Simulation summary

Rb₂MgCoF₆ [P4/mmm] by r²SCAN+U → net magnetic moment 0.00 μB per atom
BaY₂O₄ [Cmcm] by r2SCAN → net magnetic moment 0.00 μB per atom
RbPoF5 [I4mm] by r2SCAN → net magnetic moment 0.00 μB per atom
BeTi2O3 [P-62m] by r²SCAN+U → net magnetic moment 0.00 μB per atom
BaSrMn2As4 [Amm2] by r2SCAN → net magnetic moment 0.00 μB per atom
CsTl₂Cl₆ [Fd-3m] by HSEsol → net magnetic moment 0.00 μB per atom
ordered Ga₀.₆Al₀.₄As [C2] by r2SCAN → net magnetic moment 0.00 μB per atom
tetragonal Rh₂MnSb by r²SCAN+rVV10 → net magnetic moment 1.11 μB per atom